When the (001) surface of NbSn$_{2}$ (I4/mmm, No. 139) (slab thickness = 13.9 Å) is calculated with DFT-r2SCAN, the average nearest-neighbor distance is 2.938 angstrom, the slab thickness d between the centres of the outermost atoms is 12.08 angstrom and the shortest interatomic contact is 2.904 angstrom.
When the (100) surface of BaVAs$_{2}$O$_{8}$ (C2/m, No. 12) (slab thickness = 4.1 Å) is calculated with DFT-r2SCAN, the VBM depth below vacuum is 6.57 eV.
When K4TlInCl6 (C2/m) is calculated with N12-SX, the energy relative to the composition-weighted average of K$_{2}$TlCl$_{3}$ and K$_{2}$InCl$_{3}$ in their Immm forms is -0.030 meV atom⁻¹.
We ran DFT-HSE06 on BiGaTeO$_{6}$ (P312, No. 149) and found that its atomic volume is 12.8 Å³ per atom.
When the (010) surface of In2Ga2STe5 (Cm) (8.3 Å film) is calculated with DFT-HSE06, the calculated minimum direct energy gap is 2.130 eV.
When Cu$_{2}$BiInSe$_{4}$ (I$\bar{4}$2m, No. 121) is calculated with DFT-HSE06, the calculated maximum gap around the Fermi energy is 1.278 eV and the calculated HOMO-LUMO gap is 1.278 eV.
We ran DFT-PBEsol on CsRb2TcO4 (I-42m) (remark: doubtful) and found that its hole effective mass m$_{h}$* harmonically averaged over directions is 3.935 m0.
When a neutral Mg-on-Al antisite (MgAl) (site 3 of 6) in MgAl$_{10}$O$_{16}$ (R3m, No. 160) (supercell of 27 atoms) is calculated with DFT-r2SCAN, the total spin moment per cell is 0.999 μ_B and the largest atomic spin magnetic moment is 0.119 μ_B.
We ran DFT-HSE06 on a neutral Ag-on-Ir antisite (AgIr) in MgIrAgIn (F$\bar{4}$3m, No. 216) (pure-element reservoirs, 32-atom supercell) (remark: doubtful: it includes the strain energy of another functional's geometry) and found that its defect formation energy is 0.31 eV.
We ran DFT-PBEsol on an Ag atom occupying an Ir lattice site (AgIr) in Y$_{2}$IrSi (C2, No. 5) (substitution level 1/7) and found that its near-Fermi-level density of states (DOS, window half-width ≈ 0.4 eV) is 0.748 states/eV per atom.
When a Cd atom occupying an Ir lattice site (CdIr) (site 1 of 2) in FeIr$_{3}$ (P4/mmm, No. 123) (substitution level 1/24) is calculated with DFT (LDA), the near-Fermi-level density of states (DOS, window half-width ≈ 0.4 eV) is 1.068 states/eV per atom, the total spin moment per cell is 0.002 μ_B and the largest atomic spin magnetic moment is 2.351 μ_B.
We ran N12 on an In atom occupying a Ga lattice site (InGa) in HfCuGaAl (Pmmm, No. 47) (substitution level 1/8) and found that its near-Fermi-level density of states (DOS, window half-width ≈ 0.4 eV) is 0.356 states/eV per atom.